Computed values

Calculations on CeNi5 (space group P6/mmm) with DFT (r2SCAN) yield a Ce 5d projected DOS at the Fermi level (states/eV per Ce atom) of 0.35, a Ce 4f projected DOS at the Fermi level (states/eV per Ce atom) of 0.95 and a Ni 3d projected DOS at the Fermi level (states/eV per Ni atom) of 0.61.
Calculations on Ag2Mg4Zn3 (space group P-3m1) with DFT (r2SCAN) yield an Ag 4d projected DOS at the Fermi level (states/eV per Ag atom) of 0.023 and a Zn 3d projected DOS at the Fermi level (states/eV per Zn atom) of 0.004.
Calculations on Nb4Ir5Zn (space group P4/mmm) with DFT (r2SCAN) yield a Nb 4d projected DOS at the Fermi level (states/eV per Nb atom) of 0.97, an Ir 5d projected DOS at the Fermi level (states/eV per Ir atom) of 0.43 and a Zn 3d projected DOS at the Fermi level (states/eV per Zn atom) of 0.018.
With DFT (r2SCAN), we obtain for AuC2Sc4Si (space group P-6m2) a Sc 3d projected DOS at the Fermi level (states/eV per Sc atom) of 0.71, an Au 5d projected DOS at the Fermi level (states/eV per Au atom) of 0.034, a Si 3p projected DOS at the Fermi level (states/eV per Si atom) of 0.29 and a C 2p projected DOS at the Fermi level (states/eV per C atom) of 0.055.
With DFT (r2SCAN), we obtain for GeSnV6 (space group Pm-3) a V 3d projected DOS at the Fermi level (states/eV per V atom) of 1.54, a Sn 5s projected DOS at the Fermi level (states/eV per Sn atom) of 0.016, a Sn 5p projected DOS at the Fermi level (states/eV per Sn atom) of 0.22, a Ge 4s projected DOS at the Fermi level (states/eV per Ge atom) of 0.018 and a Ge 4p projected DOS at the Fermi level (states/eV per Ge atom) of 0.14.
With DFT (r2SCAN), we obtain for IrSrZn3 (space group P4/nmm) a Sr 4d projected DOS at the Fermi level (states/eV per Sr atom) of 0.53, an Ir 5d projected DOS at the Fermi level (states/eV per Ir atom) of 0.28 and a Zn 3d projected DOS at the Fermi level (states/eV per Zn atom) of 0.009.
With DFT (r2SCAN), we obtain for NiAgAu (space group P4/nmm) a Ni 3d projected DOS at the Fermi level (states/eV per Ni atom) of 1.25, an Ag 4d projected DOS at the Fermi level (states/eV per Ag atom) of 0.038 and an Au 5d projected DOS at the Fermi level (states/eV per Au atom) of 0.12.
With DFT (r2SCAN), we obtain for Mo2Ru5SiB2 (space group P4/mbm) a Mo 4d projected DOS at the Fermi level (states/eV per Mo atom) of 1.29, a Ru 4d projected DOS at the Fermi level (states/eV per Ru atom) of 0.40, a Si 3p projected DOS at the Fermi level (states/eV per Si atom) of 0.035 and a B 2p projected DOS at the Fermi level (states/eV per B atom) of 0.046.
Calculations on Al2Ga2Mn11V (space group R-3m) with DFT (r2SCAN) yield a V 3d projected DOS at the Fermi level (states/eV per V atom) of 0.48, a Mn 3d projected DOS at the Fermi level (states/eV per Mn atom) of 0.61, a Ga 4s projected DOS at the Fermi level (states/eV per Ga atom) of 0.033, a Ga 4p projected DOS at the Fermi level (states/eV per Ga atom) of 0.30 and an Al 3p projected DOS at the Fermi level (states/eV per Al atom) of 0.32.
Calculations on Pt2RhRu (space group R3m) with DFT (r2SCAN) yield a Ru 4d projected DOS at the Fermi level (states/eV per Ru atom) of 1.27, a Rh 4d projected DOS at the Fermi level (states/eV per Rh atom) of 1.12 and a Pt 5d projected DOS at the Fermi level (states/eV per Pt atom) of 0.97.
With DFT (r2SCAN), we obtain for NbSnZr (space group I4/mmm) a Zr 4d projected DOS at the Fermi level (states/eV per Zr atom) of 0.63, a Nb 4d projected DOS at the Fermi level (states/eV per Nb atom) of 0.60, a Sn 5s projected DOS at the Fermi level (states/eV per Sn atom) of 0.006 and a Sn 5p projected DOS at the Fermi level (states/eV per Sn atom) of 0.12.
Calculations on Ti5Ir3 (space group P4/mmm) with DFT (r2SCAN) yield a Ti 3d projected DOS at the Fermi level (states/eV per Ti atom) of 0.52 and an Ir 5d projected DOS at the Fermi level (states/eV per Ir atom) of 0.43.
With DFT (r2SCAN), we obtain for Mg2Pt3Y (space group P4/mmm) an Y 4d projected DOS at the Fermi level (states/eV per Y atom) of 0.36 and a Pt 5d projected DOS at the Fermi level (states/eV per Pt atom) of 0.14.
Calculations on Ge3La (space group R-3m) with DFT (r2SCAN) yield a La 5d projected DOS at the Fermi level (states/eV per La atom) of 0.36, a La 4f projected DOS at the Fermi level (states/eV per La atom) of 0.17, a Ge 4s projected DOS at the Fermi level (states/eV per Ge atom) of 0.051 and a Ge 4p projected DOS at the Fermi level (states/eV per Ge atom) of 0.32.
With DFT (r2SCAN), we obtain for Y2Cu3In (space group Fmmm) an Y 4d projected DOS at the Fermi level (states/eV per Y atom) of 1.07, a Cu 3d projected DOS at the Fermi level (states/eV per Cu atom) of 0.12, an In 5s projected DOS at the Fermi level (states/eV per In atom) of 0.031 and an In 5p projected DOS at the Fermi level (states/eV per In atom) of 0.93.
Calculations on Sr3MnN4 (space group P1) with DFT (r2SCAN) yield a Sr 4d projected DOS at the Fermi level (states/eV per Sr atom) of 0.083, a Mn 3d projected DOS at the Fermi level (states/eV per Mn atom) of 0.81 and a N 2p projected DOS at the Fermi level (states/eV per N atom) of 0.20.
With r2SCAN+rVV10, we obtain for AuNb2S4 (space group P3m1) an Au 5d projected DOS at the Fermi level (states/eV per Au atom) of 0.045, a Nb 4d projected DOS at the Fermi level (states/eV per Nb atom) of 0.98 and a S 3p projected DOS at the Fermi level (states/eV per S atom) of 0.13.
Calculations on Ag2BaBiSb (space group P4/nmm) with r2SCAN+rVV10 yield a Ba 5d projected DOS at the Fermi level (states/eV per Ba atom) of 0.20, an Ag 4d projected DOS at the Fermi level (states/eV per Ag atom) of 0.069, a Bi 6s projected DOS at the Fermi level (states/eV per Bi atom) of 0.038, a Bi 6p projected DOS at the Fermi level (states/eV per Bi atom) of 0.48, a Sb 5s projected DOS at the Fermi level (states/eV per Sb atom) of 0.009 and a Sb 5p projected DOS at the Fermi level (states/eV per Sb atom) of 0.43.
With r2SCAN+rVV10, we obtain for S4SbTa (space group P2/m) a Ta 5d projected DOS at the Fermi level (states/eV per Ta atom) of 0.52, a Sb 5s projected DOS at the Fermi level (states/eV per Sb atom) of 0.057, a Sb 5p projected DOS at the Fermi level (states/eV per Sb atom) of 0.015 and a S 3p projected DOS at the Fermi level (states/eV per S atom) of 0.068.
With DFT (r2SCAN), we obtain for Ge2SrY2 (space group P4/mbm) an Y 4d projected DOS at the Fermi level (states/eV per Y atom) of 0.48, a Sr 4d projected DOS at the Fermi level (states/eV per Sr atom) of 0.32, a Ge 4s projected DOS at the Fermi level (states/eV per Ge atom) of 0.011 and a Ge 4p projected DOS at the Fermi level (states/eV per Ge atom) of 0.13.
Calculations on Ge2Mn6Sn4Zr (space group P6/mmm) with DFT (r2SCAN) yield a Zr 4d projected DOS at the Fermi level (states/eV per Zr atom) of 0.79, a Mn 3d projected DOS at the Fermi level (states/eV per Mn atom) of 1.17, a Sn 5s projected DOS at the Fermi level (states/eV per Sn atom) of 0.038, a Sn 5p projected DOS at the Fermi level (states/eV per Sn atom) of 0.32, a Ge 4s projected DOS at the Fermi level (states/eV per Ge atom) of 0.025 and a Ge 4p projected DOS at the Fermi level (states/eV per Ge atom) of 0.23.
With DFT (r2SCAN), we obtain for AlFeIr2 (space group Fm-3m) an Ir 5d projected DOS at the Fermi level (states/eV per Ir atom) of 0.30, a Fe 3d projected DOS at the Fermi level (states/eV per Fe atom) of 1.17 and an Al 3p projected DOS at the Fermi level (states/eV per Al atom) of 0.089.
With DFT (r2SCAN), we obtain for AuIn4La (space group Cmcm) a La 5d projected DOS at the Fermi level (states/eV per La atom) of 0.58, a La 4f projected DOS at the Fermi level (states/eV per La atom) of 0.15, an Au 5d projected DOS at the Fermi level (states/eV per Au atom) of 0.079, an In 5s projected DOS at the Fermi level (states/eV per In atom) of 0.098 and an In 5p projected DOS at the Fermi level (states/eV per In atom) of 0.24.
Calculations on Ca3In3RhSn2 (space group P-62m) with DFT (r2SCAN) yield a Ca 3d projected DOS at the Fermi level (states/eV per Ca atom) of 0.47, a Rh 4d projected DOS at the Fermi level (states/eV per Rh atom) of 0.60, an In 5s projected DOS at the Fermi level (states/eV per In atom) of 0.086, an In 5p projected DOS at the Fermi level (states/eV per In atom) of 0.63, a Sn 5s projected DOS at the Fermi level (states/eV per Sn atom) of 0.022 and a Sn 5p projected DOS at the Fermi level (states/eV per Sn atom) of 0.55.
Calculations on Mg2Rh9Zn (space group P4/mmm) with DFT (r2SCAN) yield a Rh 4d projected DOS at the Fermi level (states/eV per Rh atom) of 1.26 and a Zn 3d projected DOS at the Fermi level (states/eV per Zn atom) of 0.036.
With DFT (r2SCAN), we obtain for HfIr2LaZr (space group I-4m2) a La 5d projected DOS at the Fermi level (states/eV per La atom) of 1.03, a La 4f projected DOS at the Fermi level (states/eV per La atom) of 0.073, a Hf 5d projected DOS at the Fermi level (states/eV per Hf atom) of 0.78, a Zr 4d projected DOS at the Fermi level (states/eV per Zr atom) of 0.84 and an Ir 5d projected DOS at the Fermi level (states/eV per Ir atom) of 0.23.
With DFT (r2SCAN), we obtain for Ca2Pd4Si3 (space group Cmce) a Ca 3d projected DOS at the Fermi level (states/eV per Ca atom) of 0.33, a Pd 4d projected DOS at the Fermi level (states/eV per Pd atom) of 0.27 and a Si 3p projected DOS at the Fermi level (states/eV per Si atom) of 0.49.
Calculations on MnRhGa2 (space group P4/mmm) with DFT (r2SCAN) yield a Mn 3d projected DOS at the Fermi level (states/eV per Mn atom) of 0.58, a Rh 4d projected DOS at the Fermi level (states/eV per Rh atom) of 0.35, a Ga 4s projected DOS at the Fermi level (states/eV per Ga atom) of 0.040 and a Ga 4p projected DOS at the Fermi level (states/eV per Ga atom) of 0.19.
Calculations on AlCuGa2Ir2Ti3 (space group Amm2) with DFT (r2SCAN) yield a Ti 3d projected DOS at the Fermi level (states/eV per Ti atom) of 0.45, an Ir 5d projected DOS at the Fermi level (states/eV per Ir atom) of 0.16, a Cu 3d projected DOS at the Fermi level (states/eV per Cu atom) of 0.049, a Ga 4s projected DOS at the Fermi level (states/eV per Ga atom) of 0.025, a Ga 4p projected DOS at the Fermi level (states/eV per Ga atom) of 0.069 and an Al 3p projected DOS at the Fermi level (states/eV per Al atom) of 0.058.
Calculations on CaGe3Nb (space group P63/mmc) with DFT (r2SCAN) yield a Ca 3d projected DOS at the Fermi level (states/eV per Ca atom) of 0.094, a Nb 4d projected DOS at the Fermi level (states/eV per Nb atom) of 0.60, a Ge 4s projected DOS at the Fermi level (states/eV per Ge atom) of 0.021 and a Ge 4p projected DOS at the Fermi level (states/eV per Ge atom) of 0.15.
Calculations on AgLi2NpS4 (space group P2/m) with DFT (r2SCAN) yield an Ag 4d projected DOS at the Fermi level (states/eV per Ag atom) of 0.20, a Np 6d projected DOS at the Fermi level (states/eV per Np atom) of 0.023, a Np 5f projected DOS at the Fermi level (states/eV per Np atom) of 0.65 and a S 3p projected DOS at the Fermi level (states/eV per S atom) of 0.23.
With DFT (r2SCAN), we obtain for Ga6Ir5Rh (space group Cmmm) a Rh 4d projected DOS at the Fermi level (states/eV per Rh atom) of 0.66, an Ir 5d projected DOS at the Fermi level (states/eV per Ir atom) of 0.40, a Ga 4s projected DOS at the Fermi level (states/eV per Ga atom) of 0.060 and a Ga 4p projected DOS at the Fermi level (states/eV per Ga atom) of 0.10.